Q: What does HSE06+D3 give for CFI3 (space group Pnma) (at 6 GPa)?
A: The calculated smallest direct gap is 2.668 eV.

Task: estimate the MACE-MPA-0 (machine-learned potential) result for NiTe4Y5 (space group I4/m).
Answer: lowest optical phonon at the zone centre (negative if imaginary) 54.13 cm⁻¹

Q: What does LDA give for K2O2Pd (space group Cmc2_1) (remark: doubtful: it includes the strain energy of another functional's geometry)?
A: The formation energy is -1.27 eV per atom.

Task: estimate the BEEF-vdW result for FeRu5Sn6 (space group C2/m).
Answer: net magnetic moment 0.42 μB per atom

Task: estimate the LDA result for Hg2MgTe6Zn3 (space group P3m1).
Answer: mean electron effective mass 0.04 electron masses

Q: What does r²SCAN give for Ti2AuNiCu2In2 (space group P-4m2)?
A: The elastic constant C33 is 166.2 GPa, the elastic constant C44 is 80.28 GPa, the Poisson's ratio (Hill average) is 0.356, the longitudinal speed of sound in a polycrystal is 4.633 km/s, the transverse speed of sound in a polycrystal is 2.189 km/s and the elastic Debye temperature is 294.4 K.

Task: estimate the HSE12s result for Ag3TiZr2 (space group P4/mmm) (on the lattice of Zr2TiZn3).
Answer: net magnetic moment 0.54 μB per atom

Q: What does PET-OMat-S (machine-learned potential) give for AgCu8 (space group C2/m)?
A: The shear modulus (Hill average) is 40.21 GPa, the Young's modulus (Hill average) is 109.6 GPa, the energy relative to the I4/mmm structure is 2.75 meV/atom, the Poisson's ratio (Hill average) is 0.362, the longitudinal speed of sound in a polycrystal is 4.522 km/s and the transverse speed of sound in a polycrystal is 2.101 km/s.

Q: What does HSE06 give for H6K2Pd (space group Fm-3m)?
A: The calculated band gap is 4.46 eV.

Task: estimate the SCAN result for B2HfNb (space group Amm2) (remark: doubtful: it includes the strain energy of another functional's geometry).
Answer: formation energy -0.77 eV per atom

Task: estimate the PBEsol result for HgSeTe4Zn4 (space group Cm) (at 1.5 GPa).
Answer: mean electron effective mass 0.06 electron masses

Q: What does HSE06 give for PuRh2Si2 (space group I4/mmm) (+2% biaxial strain in the (100) plane) (remark: not the ground state)?
A: The calculated band gap is 0.00 eV.